compound; space group; functional; ΔEf [eV/atom]
Mn2Co4BeSi; P4/mmm; r2SCAN; -0.28
Mn2Ni3Ge; I4/mmm; PBE; -0.17